DFT results

SiC [P6<sub>3</sub>mc, no. 186], 4H polytype, in shear on (10-10) along [-12-10], other stresses relaxed by r2SCAN -> strain along the plane normal under 21% shear 2.8 %, strain along the plane normal under 24.5% shear 3.6 %, strain along the plane normal under 28% shear 4.2 %, strain along the plane normal under 31.5% shear 4.8 %, strain along the plane normal under 35% shear 5.1 %
Si [Fd-3m, no. 227], ordered alloy with Ge substituting for 1 of 16 Si atoms, neutral Si15Ge cell of symmetry F-43m, in shear on (111) along [11-2], other stresses relaxed by r2SCAN -> strain along the plane normal under 35% shear -1.0 %, strain along the plane normal under 38.5% shear -1.5 %, strain along the plane normal under 42% shear -1.9 %, strain along the plane normal under 45.5% shear -2.6 %
C [Fd-3m, no. 227], in shear on (001) along [100], other stresses relaxed by r2SCAN -> strain along the plane normal under 1.4% shear 0.0 %, strain along the plane normal under 3.5% shear 0.1 %, strain along the plane normal under 7% shear 0.4 %, strain along the plane normal under 10.5% shear 0.9 %, strain along the plane normal under 14% shear 1.6 %, strain along the plane normal under 17.5% shear 2.4 %
Ru [P63/mmc], in shear on (10-10) along [-12-10], other stresses relaxed by r2SCAN -> strain along the plane normal under 1.4% shear 0.0 %, strain along the plane normal under 3.5% shear 0.1 %, strain along the plane normal under 7% shear 0.6 %, strain along the plane normal under 10.5% shear 1.3 %